First-principles data

## Ge2Ni2Th [No. 139]
LAK results
density of states within about 0.2 eV of the Fermi level: 0.532 states/eV per atom